Task: estimate the DFT-PBEsol result for Te3SeO12 (P2).
Answer: electron effective mass 0.41 m0

Q: What does EV93 give for ZnBe4SSe4 (I-4m2)?
A: The electron effective mass is 0.47 m0.

Task: estimate the DFT-r2SCAN result for Pb2AlTaO6 (Fm-3m).
Answer: electron effective mass 0.28 m0

Q: What does rMGGAC give for Tl2TeCl2Br4 (I4/m)?
A: The electron effective mass is 0.67 m0.